{"formula": "GaInSc₂Se₆", "sg": "R3, rhombohedral", "case": "+1% biaxial strain in the (0001) plane", "xc": "SevenNet-0 (machine-learned potential)", "E(ε) − E(0) [meV/atom]": 1.387, "average of the two in-plane principal stresses (tension taken as positive) [GPa]": 0.890}
{"formula": "MnPS3", "case": "sheet, +0.75% biaxial strain in its plane", "xc": "PET-OMat-S (machine-learned potential)", "E(ε) − E(0) [meV/atom]": 0.922, "mean in-plane stress (σ_xx + σ_yy)/2 (negative in compression) [N/m]": 0.591}
{"formula": "fluorite-type barium fluoride", "case": "-0.8% uniaxial strain along [111]", "xc": "PBE+D3", "E(ε) − E(0) [meV/atom]": 0.257, "uniaxial stress (+ tensile, − compressive) [GPa]": -0.505}
{"formula": "CuSnPF", "sg": "P4/mmm, tetragonal", "case": "+3% shear strain between [001] and [100]", "xc": "PET-MAD-S 1.6 (machine-learned potential)", "E(ε) − E(0) [meV/atom]": 0.903, "shear component of the stress tensor [GPa]": 0.560}
{"formula": "GeSi5N8", "sg": "Pm", "case": "-1% biaxial strain in the (001) plane", "xc": "PBEsol", "E(ε) − E(0) [meV/atom]": 3.012, "average of the two in-plane principal stresses (tension taken as positive) [GPa]": -4.453}
{"formula": "AlGaIn₂N₄", "sg": "Pm, monoclinic", "case": "+1% uniaxial strain along [010]", "xc": "GFN1-xTB (tight binding)", "E(ε) − E(0) [meV/atom]": 0.461, "uniaxial stress (+ tensile, − compressive) [GPa]": 0.992}
{"formula": "Bi₂CoGeO₆", "sg": "R3, rhombohedral", "case": "-1.5% biaxial strain in the (0001) plane", "xc": "PET-OMat-S (machine-learned potential)", "E(ε) − E(0) [meV/atom]": 5.179, "average of the two in-plane principal stresses (tension taken as positive) [GPa]": -4.402}
{"formula": "Al4PAs2Sb", "sg": "Pm", "case": "-1.5% biaxial strain in the (010) plane", "xc": "GFN1-xTB (tight binding)", "E(ε) − E(0) [meV/atom]": 3.559, "average of the two in-plane principal stresses (tension taken as positive) [GPa]": -1.602}
{"formula": "AlGaO₃", "sg": "R3, rhombohedral", "case": "+1% biaxial strain in the (0001) plane", "xc": "PET-OMat-S (machine-learned potential)", "E(ε) − E(0) [meV/atom]": 2.721, "average of the two in-plane principal stresses (tension taken as positive) [GPa]": 4.412}
{"formula": "ordered Sn₀.₆Ge₀.₂Si₀.₂", "sg": "R3m, rhombohedral", "case": "-3% biaxial strain in the (0001) plane, other dimensions held", "xc": "PET-OMat-S (machine-learned potential)", "E(ε) − E(0) [meV/atom]": 20.38, "average of the two in-plane principal stresses (tension taken as positive) [GPa]": -3.792}
{"formula": "In2ScAlN4", "sg": "R3m", "case": "+1% biaxial strain in the (0001) plane", "xc": "PBEsol", "E(ε) − E(0) [meV/atom]": 2.988, "average of the two in-plane principal stresses (tension taken as positive) [GPa]": 4.439}
{"formula": "potassium hexabromoselenate (K₂SeBr₆)", "sg": "Fm3̄m, cubic", "case": "+0.5% biaxial strain in the (001) plane", "xc": "PBEsol", "E(ε) − E(0) [meV/atom]": 0.076, "average of the two in-plane principal stresses (tension taken as positive) [GPa]": 0.101}
{"formula": "LaPd2Ge2", "sg": "I4/mmm", "case": "+4.5% shear strain between [100] and [001]", "xc": "SevenNet-0 (machine-learned potential)", "E(ε) − E(0) [meV/atom]": 3.637, "shear component of the stress tensor [GPa]": 1.353}
{"formula": "Sn₂TiS₆", "sg": "P3̄m1, trigonal", "case": "+2.4% biaxial strain in the (0001) plane, other dimensions held", "xc": "PBE+D3(BJ)", "E(ε) − E(0) [meV/atom]": 11.49, "average of the two in-plane principal stresses (tension taken as positive) [GPa]": 3.580}
{"formula": "Ga₆InSb₇", "sg": "Imm2, orthorhombic", "case": "+0.75% uniaxial strain along [010]", "xc": "MACE-MPA-0 (machine-learned potential)", "E(ε) − E(0) [meV/atom]": 0.344, "uniaxial stress (+ tensile, − compressive) [GPa]": 0.478}
{"formula": "ordered InP₀.₅As₀.₅", "sg": "P4̄m2, tetragonal", "case": "+1.6% biaxial strain in the (110) plane", "xc": "GFN1-xTB (tight binding)", "E(ε) − E(0) [meV/atom]": 2.489, "average of the two in-plane principal stresses (tension taken as positive) [GPa]": 0.924}
{"formula": "ordered Sn₀.₅Si₀.₅O₂", "sg": "Cmmm, orthorhombic", "case": "-1.5% biaxial strain in the (100) plane", "xc": "MACE-MPA-0 (machine-learned potential)", "E(ε) − E(0) [meV/atom]": 7.143, "average of the two in-plane principal stresses (tension taken as positive) [GPa]": -7.726}
{"formula": "NbScSr₂O₆", "sg": "I4/m, tetragonal", "case": "+3% uniaxial strain along [100]", "xc": "LAK", "E(ε) − E(0) [meV/atom]": 7.663, "uniaxial stress (+ tensile, − compressive) [GPa]": 6.314}
{"formula": "BiSbSTe₂", "case": "two-dimensional (2D) nanosheet, -1% biaxial strain in its plane", "xc": "CHGNet 0.3.0 (machine-learned potential)", "E(ε) − E(0) [meV/atom]": 0.466, "mean in-plane stress (σ_xx + σ_yy)/2 (negative in compression) [N/m]": -0.243}
{"formula": "Ga4AlAs3Sb2", "sg": "Cm", "case": "+0.8% biaxial strain in the (001) plane", "xc": "SevenNet-l3i5 (machine-learned potential)", "E(ε) − E(0) [meV/atom]": 0.877, "average of the two in-plane principal stresses (tension taken as positive) [GPa]": 0.670}
{"formula": "Zr3Si3N8", "sg": "R3", "case": "+1.2% biaxial strain in the (0001) plane", "xc": "PET-OMAD-S (machine-learned potential)", "E(ε) − E(0) [meV/atom]": 2.508, "average of the two in-plane principal stresses (tension taken as positive) [GPa]": 2.924}
{"formula": "cubic indium(III) nitride", "case": "+3% biaxial strain in the (111) plane", "xc": "r²SCAN", "E(ε) − E(0) [meV/atom]": 22.83, "average of the two in-plane principal stresses (tension taken as positive) [GPa]": 7.685}
{"formula": "TaBaO₃", "sg": "Pm3̄m, cubic", "case": "+3% biaxial strain in the (111) plane", "xc": "PET-OMAD-S (machine-learned potential)", "E(ε) − E(0) [meV/atom]": 21.36, "average of the two in-plane principal stresses (tension taken as positive) [GPa]": 8.036}
{"formula": "CdZnTe2", "sg": "Pmn21", "case": "-1% biaxial strain in the (001) plane", "xc": "MACE-MPA-0 (machine-learned potential)", "E(ε) − E(0) [meV/atom]": 1.714, "average of the two in-plane principal stresses (tension taken as positive) [GPa]": -0.837}